First-principles data

the aqueous cleavage of the Ti-O bond of Ti(OH)3-OTi(OH)3 (a cluster model of TiO2) by H2PO4⁻, 3 further explicit waters, etchant at 1 mol/L, a path on which the metal first binds the new group / ωB97M-V/SMD//B3LYP-D4 (remark: this method missed its lab check; includes the metal's uptake of water; the metal may hold too few waters; forms with a further bridge, which can be much lower, were left out) / relative Gibbs energy of the pre-reactive complex (25 °C, separated reactants as zero): -4.6 kJ mol⁻¹ / activation free energy from the separated reactants to the first transition state (Ti–O bond formation) at 25 °C: 0.3 kJ mol⁻¹ / ΔG for forming the first intermediate, with the bond unbroken and a new non-water ligand on the metal, from the separate reactants at 25 °C: -21.3 kJ mol⁻¹ / Gibbs free energy of TS2 (Ti–O bond formation) relative to the separated reactants at 25 °C: -16.2 kJ mol⁻¹ / ΔG(IM2) relative to isolated reactants (bond unbroken, new metal-bound group other than H₂O, T = 25 °C): -43.6 kJ mol⁻¹ / free energy of the third transition state (2 hydrogen transfers) relative to the isolated reactants at 25 °C: 16.7 kJ mol⁻¹
Si-Br hydrolysis (aq., NH3-assisted, Si(SiH3)3-Br cluster for post-halogen-etch Si), with 3 extra water molecules treated explicitly, 1 mol L⁻¹ etchant, direct pathway involving no adduct / r2SCAN-D4/SMD//B3LYP-D4 (remark: this method missed its lab check) / relative Gibbs energy of the pre-reactive complex (25 °C, separated reactants as zero): 31.0 kJ mol⁻¹ / G_rel of the product complex (25 °C, reference: infinitely separated reactants): -51.3 kJ mol⁻¹
acidic hydrolysis of GeF3-OSiH3 (model cluster for the oxide of SiGe) at its Ge–O bond using H3O⁺ in aqueous medium, 3 further explicit waters, etchant at 1 mol/L / r2SCAN-D4/SMD//B3LYP-D4 (remark: this method missed its lab check) / relative Gibbs energy of the pre-reactive complex (25 °C, separated reactants as zero): 39.4 kJ mol⁻¹ / G_rel of the product complex (25 °C, reference: infinitely separated reactants): -11.6 kJ mol⁻¹
F⁻-promoted hydrolytic cleavage of the Si–N bond of Si(NH2)3-NH2 (a cluster representing silicon nitride) in water, 3 added explicit waters, c(etchant) = 1 mol/L, along the associative path / ωB97M-V/SMD//B3LYP-D4 (remark: this method missed its lab check) / relative Gibbs energy of the pre-reactive complex (25 °C, separated reactants as zero): 22.4 kJ mol⁻¹ / activation free energy from the separated reactants to the first transition state (Si–O bond formation) at 25 °C: 93.1 kJ mol⁻¹ / G(adduct intermediate) − G(separated reactants) at 25 °C: 10.8 kJ mol⁻¹ / ΔG(isolated reactants → transition state 2) for cleavage of the Si–N bond at 25 °C: 22.9 kJ mol⁻¹ / G_rel of the product complex (25 °C, reference: infinitely separated reactants): -24.5 kJ mol⁻¹
wet-etch step in which liquid water breaks the SiF2-Si bond on a Si(100)-like edge of the H-capped Si10 cage, associative pathway in pure water, 3 extra explicit H2O / LC-ωPBE-D3(BJ)/SMD//B3LYP-D4 (remark: this method missed its lab check) / relative Gibbs energy of the pre-reactive complex (25 °C, separated reactants as zero): 28.2 kJ mol⁻¹ / Gibbs free energy difference ΔG at 25 °C of transition state 1 (Si-O formation accompanied by H transfer) with respect to the sum of the isolated reactants: 40.1 kJ mol⁻¹ / ΔG of the first intermediate (adduct) vs. separated reactants at 25 °C: 26.4 kJ mol⁻¹ / Gibbs energy change from the separated reactants to transition state 2 (Si–Si bond scission) at 25 °C: 70.8 kJ mol⁻¹ / ΔG(separated reactants → Int2) at 25 °C, with the bond cleaved and a new substituent on the central atom: 63.3 kJ mol⁻¹ / free energy of the third transition state (2 hydrogen transfers) relative to the isolated reactants at 25 °C: 66.8 kJ mol⁻¹
SiO2 etching by aqueous OH⁻ plus N(CH3)4⁺ (cluster Si(OH)2F-OSi(OH)3, Si-O bond broken), 3 extra explicit H2O, [preassociated etchant] = 1 M, associative mechanism / ωB97M-V/SMD//B3LYP-D4 (remark: this method missed its lab check) / relative Gibbs energy of the pre-reactive complex (25 °C, separated reactants as zero): -47.1 kJ mol⁻¹ / Gibbs free energy difference ΔG at 25 °C of transition state 1 (Si-O formation accompanied by H transfer) with respect to the sum of the isolated reactants: -8.9 kJ mol⁻¹ / G(adduct intermediate) − G(separated reactants) at 25 °C: -45.9 kJ mol⁻¹ / ΔG(isolated reactants → transition state 2) for cleavage of the Si–O bond at 25 °C: -4.0 kJ mol⁻¹ / G_rel of the product complex (25 °C, reference: infinitely separated reactants): -30.7 kJ mol⁻¹
neutral Si–Ge bond hydrolysis in Si(GeH3)F2–GeH3 (SiGe cluster model) in water, associative pathway in pure water, 3 extra explicit H2O / ωB97M-V/SMD//B3LYP-D4 (remark: this method missed its lab check) / relative Gibbs energy of the pre-reactive complex (25 °C, separated reactants as zero): 19.7 kJ mol⁻¹ / Gibbs energy change at 25 °C on going from the separated reactants to transition state 1 (Si-O formation accompanied by 2 H transfers): 53.4 kJ mol⁻¹ / ΔG of the first intermediate (adduct) vs. separated reactants at 25 °C: 29.8 kJ mol⁻¹ / ΔG(isolated reactants → transition state 2) for cleavage of the Si–Ge bond at 25 °C: 62.0 kJ mol⁻¹ / ΔG(separated reactants → Int2) at 25 °C, with the bond cleaved and a new substituent on the central atom: 44.7 kJ mol⁻¹ / G_rel of the product complex (25 °C, reference: infinitely separated reactants): -88.9 kJ mol⁻¹
aqueous cleavage of the Si-P bond of SiH2(OH)-PH2 (a cluster model of phosphorus-doped silicon) by HF, 3 added explicit waters, c(etchant) = 1 mol/L, along the associative path / DLPNO-CCSD(T)/CBS//B3LYP-D4 plus ωB97M-V/SMD solvation (remark: this method missed its lab check) / relative Gibbs energy of the pre-reactive complex (25 °C, separated reactants as zero): 27.1 kJ mol⁻¹ / Gibbs energy change at 25 °C on going from the separated reactants to transition state 1 (Si-F formation accompanied by 2 H transfers): 67.8 kJ mol⁻¹ / G(adduct intermediate) − G(separated reactants) at 25 °C: 59.4 kJ mol⁻¹ / G_rel of the product complex (25 °C, reference: infinitely separated reactants): -71.3 kJ mol⁻¹
the aqueous cleavage of the In-P bond of InCl2(H2O)-PH2 (a cluster model of InP) by HCl, 3 further explicit waters, etchant at 1 mol/L, its parts already together, a path on which the metal first binds the new group / ωB97M-V/SMD//B3LYP-D4 (remark: this method missed its lab check; includes the metal's uptake of water; the metal may hold too few waters) / relative Gibbs energy of the pre-reactive complex (25 °C, separated reactants as zero): 15.9 kJ mol⁻¹ / activation free energy from the separated reactants to the first transition state (In–Cl bond formation) at 25 °C: 23.7 kJ mol⁻¹ / ΔG for forming the first intermediate, with the bond unbroken and a new non-water ligand on the metal, from the separate reactants at 25 °C: -16.0 kJ mol⁻¹ / TS2 free energy referenced to the free reactants (H-transfer step, T = 25 °C): 33.0 kJ mol⁻¹ / ΔG(IM2) relative to isolated reactants (bond unbroken, new metal-bound group other than H₂O, T = 25 °C): -31.9 kJ mol⁻¹ / G_rel of the 3rd TS (In-P bond-breaking step, T = 25 °C, zero at isolated reactants): -17.6 kJ mol⁻¹
Ge(SiH3)(OH)2-SiH3 + ClO⁻ reaction in aqueous solution (Ge–Si bond oxidation, SiGe cluster model), microsolvated by 3 additional H2O, c(etchant) = 1 mol/L, oxidation in multiple steps / ωB97M-V/C-PCM//B3LYP-D4 (remark: this method missed its lab check) / relative Gibbs energy of the pre-reactive complex (25 °C, separated reactants as zero): 14.9 kJ mol⁻¹ / activation free energy from the separated reactants to the first transition state (Si–O bond formation) at 25 °C: 28.8 kJ mol⁻¹ / Gibbs free energy of the intermediate (bond intact) relative to the separated reactants at 25 °C: 26.0 kJ mol⁻¹ / Gibbs energy of the second transition state relative to the separated reactants (Ge-O forms, Ge-Si breaks and O-Cl breaks, 25 °C): 33.5 kJ/mol / G_rel of the product complex (25 °C, reference: infinitely separated reactants): -434.1 kJ mol⁻¹
H3O⁺-mediated Hf–O bond hydrolysis in Hf(OH)3–OHf(OH)3 (HfO2 cluster model) in aqueous solution, explicit solvation by 3 extra waters, 1 molar etchant, hydrolytic mechanism / LC-ωPBE-D3(BJ)/SMD//B3LYP-D4 (remark: this method missed its lab check; includes the metal's uptake of water; the metal may hold too few waters; forms with a further bridge, which can be much lower, were left out) / relative Gibbs energy of the pre-reactive complex (25 °C, separated reactants as zero): -133.4 kJ mol⁻¹ / activation free energy ΔG‡ for breaking the Hf-O bond at 25 °C (referenced to infinitely separated reactants): -65.8 kJ mol⁻¹ / G_rel of the product complex (25 °C, reference: infinitely separated reactants): -86.9 kJ mol⁻¹
the aqueous cleavage of the Si-N bond of Si(OH)3-NHSiH3 (a cluster model of silicon nitride) by H2SO4, 3 further explicit waters, etchant at 1 mol/L, its parts already together, associative path / ωB97M-V/SMD//B3LYP-D4 (remark: this method missed its lab check) / relative Gibbs energy of the pre-reactive complex (25 °C, separated reactants as zero): 7.0 kJ mol⁻¹ / activation free energy from the separated reactants to the first transition state (Si–O bond formation) at 25 °C: 29.0 kJ mol⁻¹ / G(adduct intermediate) − G(separated reactants) at 25 °C: 1.8 kJ mol⁻¹ / ΔG(isolated reactants → transition state 2) for cleavage of the Si–N bond at 25 °C: 19.1 kJ mol⁻¹ / G_rel of the product complex (25 °C, reference: infinitely separated reactants): -42.7 kJ mol⁻¹
Si-O bond-breaking step in the wet etch of Si(CH3)3-OSiH3 (low-k organosilicate glass cluster model) by aqueous F⁻ with NH4⁺, 3 extra explicit H2O, [preassociated etchant] = 1 M, associative mechanism / PBE0-D3(BJ)/SMD//B3LYP-D4 (remark: this method missed its lab check) / relative Gibbs energy of the pre-reactive complex (25 °C, separated reactants as zero): 29.2 kJ mol⁻¹ / activation free energy from the separated reactants to the first transition state (Si–F bond formation) at 25 °C: 87.3 kJ mol⁻¹ / G(adduct intermediate) − G(separated reactants) at 25 °C: 80.5 kJ mol⁻¹ / ΔG(isolated reactants → transition state 2) for cleavage of the Si–O bond at 25 °C: 79.7 kJ mol⁻¹ / G_rel of the product complex (25 °C, reference: infinitely separated reactants): 43.1 kJ mol⁻¹
Si–N scission by H3PO4(aq) at Si(NH2)2-NH in cyclo-Si(NH2)2NH(SiH2NH)2 (Si3N4 cluster model), 3 added explicit waters, c(etchant) = 1 mol/L, along the associative path / PBE0-D3(BJ)/SMD//B3LYP-D4 (remark: this method missed its lab check) / relative Gibbs energy of the pre-reactive complex (25 °C, separated reactants as zero): -19.6 kJ mol⁻¹ / activation free energy from the separated reactants to the first transition state (Si–O bond formation) at 25 °C: 3.6 kJ mol⁻¹ / ΔG of the first intermediate (adduct) vs. separated reactants at 25 °C: -25.3 kJ mol⁻¹ / ΔG(separated reactants → adduct Int2) at 25 °C: -48.4 kJ mol⁻¹ / G_rel of the 3rd TS (Si-N bond-breaking step, T = 25 °C, zero at isolated reactants): -34.6 kJ mol⁻¹ / G_rel of the product complex (25 °C, reference: infinitely separated reactants): -100.1 kJ mol⁻¹
aqueous oxidation of the Si-Si bond of SiH2(OH)-SiH2CH3 (a cluster model of carbon-doped silicon) by peracetic acid, microsolvated by 3 additional H2O, c(etchant) = 1 mol/L, oxidation in multiple steps / LC-ωPBE-D3(BJ)/SMD//B3LYP-D4 (remark: this method missed its lab check) / relative Gibbs energy of the pre-reactive complex (25 °C, separated reactants as zero): 18.2 kJ mol⁻¹ / ΔG of the first intermediate (adduct) vs. separated reactants at 25 °C: 72.9 kJ mol⁻¹ / ΔG(separated reactants → adduct Int2) at 25 °C: 36.3 kJ mol⁻¹ / Gibbs energy of the third transition state relative to the separated reactants (2 Si-O bonds form, Si-Si breaks and O-O breaks, 25 °C): 95.0 kJ/mol / G_rel of the product complex (25 °C, reference: infinitely separated reactants): -524.3 kJ mol⁻¹
oxidation by aqueous H2O2 of the Si–Si bond in silicon modeled as a Si(OH)2F–SiH3 cluster, microsolvated by 3 additional H2O, c(etchant) = 1 mol/L, oxidation in multiple steps / r2SCAN-D4/SMD//B3LYP-D4 (remark: this method missed its lab check) / relative Gibbs energy of the pre-reactive complex (25 °C, separated reactants as zero): 9.4 kJ mol⁻¹ / G(adduct intermediate) − G(separated reactants) at 25 °C: 38.8 kJ mol⁻¹ / ΔG(TS2) vs. separated reactants (Si–O formation, Si–Si and O–O scission, H transfer, 25 °C): 30.6 kJ mol⁻¹ / G_rel of the product complex (25 °C, reference: infinitely separated reactants): -533.4 kJ mol⁻¹